Calculated properties

V<sub>8</sub>Ni<sub>3</sub>Pd (C2/m, No. 12)
functional: GGA-PBEsol
longitudinal acoustic velocity (polycrystalline average): 6.304 km s⁻¹
S-wave velocity of the polycrystalline material: 3.010 km s⁻¹
θ<sub>D</sub> from the mean sound velocity: 436.3 K

Nd3SrN (Pm-3m)
functional: MACE-MPA-0 (machine-learned potential)
longitudinal acoustic velocity (polycrystalline average): 3.612 km s⁻¹
S-wave velocity of the polycrystalline material: 1.995 km s⁻¹
θ<sub>D</sub> from the mean sound velocity: 215.7 K

Lu<sub>3</sub>Pd<sub>6</sub>AgAu<sub>2</sub> (C2/m, No. 12)
functional: GGA-PBEsol
longitudinal acoustic velocity (polycrystalline average): 4.138 km s⁻¹
S-wave velocity of the polycrystalline material: 2.129 km s⁻¹
θ<sub>D</sub> from the mean sound velocity: 277.3 K

Hf<sub>3</sub>ZrO (Pm-3m, No. 221)
functional: MACE-MPA-0 (machine-learned potential)
longitudinal acoustic velocity (polycrystalline average): 4.050 km s⁻¹
S-wave velocity of the polycrystalline material: 2.112 km s⁻¹
θ<sub>D</sub> from the mean sound velocity: 268.3 K

Ga<sub>3</sub>PAsSb (Cm, No. 8)
functional: GGA-PBEsol
longitudinal acoustic velocity (polycrystalline average): 4.859 km s⁻¹
S-wave velocity of the polycrystalline material: 2.826 km s⁻¹
θ<sub>D</sub> from the mean sound velocity: 325.6 K

MgZr<sub>3</sub>O (Pm-3m, No. 221)
functional: HSE
longitudinal acoustic velocity (polycrystalline average): 5.139 km s⁻¹
S-wave velocity of the polycrystalline material: 1.846 km s⁻¹
θ<sub>D</sub> from the mean sound velocity: 237.8 K

Hf<sub>2</sub>ZrTa<sub>3</sub>Fe<sub>6</sub> (Cmmm, No. 65)
functional: GGA-PBEsol
longitudinal acoustic velocity (polycrystalline average): 4.862 km s⁻¹
S-wave velocity of the polycrystalline material: 2.367 km s⁻¹
θ<sub>D</sub> from the mean sound velocity: 325.3 K

NaCu2PSe3S (Cm)
functional: GGA-PBEsol
longitudinal acoustic velocity (polycrystalline average): 4.067 km s⁻¹
S-wave velocity of the polycrystalline material: 1.999 km s⁻¹
θ<sub>D</sub> from the mean sound velocity: 243.0 K